Calculated properties

diamond (space group Fd-3m) doped with 3.12 at.% substitutional germanium on carbon sites (5.5×10²¹ atoms/cm³), periodically repeated neutral dopants, lattice constants fixed at the undoped r2SCAN values by r²SCAN (remark: not checked against measurements) => computed strain-only band gap change ΔE$_{g}$ on doping -0.145 eV